Computed values

Compound; Symmetry; Case; Method; WF [eV]
tetragonal Ba2O (100) surface; P4/nmm; 12.6-Å-thick slab; GGA-PBEsol; 2.03
MgPd6Ga8; -; (10-11) slab, approximately 12 Å thick, indexed in the ordered unit cell, with Sn on the outermost Ga sites; GGA-PBEsol; 4.55